Simulation summary

Q: What does r2SCAN give for the Ag$_{2}$CuSeBr$_{2}$ (051) surface (Imm2)?
A: The surface energy is 0.16 J/m2.

Task: estimate the r2SCAN result for NaLiPt$_{4}$Al$_{8}$ (R$\bar{3}$m).
Answer: density 7.02 g/cm³, energy above competing phases 24 meV/atom, cohesive energy 4.73 eV/atom and states at Fermi level 0.35 per eV per atom